First-principles data

low-cristobalite SiO2 (101) facet terminated by single silanols at 4.9/nm², O atom (in Cl2MoO; bonded to Mo) of the adsorbed product of the step O-MoOCl3* + H → O-MoOCl2* + HCl (earlier: MoOCl4 binds at O-H and loses Cl as HCl), coverage 0.61 per nm² by PBEsol ΔSCF on r²SCAN+rVV10 geometries (remark: its lab check passed, but had no case like this; the product may have lower forms) => O 1s core-electron binding energy (CEBE) from the adsorbate-free substrate's vacuum level on a scale anchored to one measured line 537.40 eV, XPS chemical shift of O 1s from the substrate component -0.54 eV